Calculated properties

gas-phase abstraction MoCp2Cl2 + CH3 → MoCp2Cl + CH3Cl by r²SCAN-D4//ωB97X-D3(BJ) (remark: the same calculation in ωB97M-V missed its lab check on transition metals' reaction enthalpies) -> reaction enthalpy at 298 K -44.5 kJ/mol
vapor-phase reaction CpNi(allyl) + SiCl4 ⟶ CpNiCl + SiCl3CH2CHCH2 by PW6B95-D3(BJ)//ωB97X-D3(BJ) (remark: not checked against measurements) -> reaction enthalpy at 298 K -6.0 kJ/mol